When Hg$_7$Zn$_{24}$GeS$_{32}$ (space group Cm) is calculated with r2SCANh, the E$_{form}$ is -0.81 eV per atom.
When Cu$_3$VTeS$_3$ (space group R3m) is calculated with r²SCAN, the E$_{form}$ is -0.62 eV per atom.